DFT results

r²SCAN+U shifted to the HSE06 gap run on LiCrGeO4 (Imma) finished: long-wavelength index of refraction = 1.91, ion-clamped dielectric constant = 3.64, real part of the complex refractive index at 589 nm = 1.94, long-wavelength Δn = 0.030, birefringence at a wavelength of 589 nm = 0.035, Abbe coefficient = 42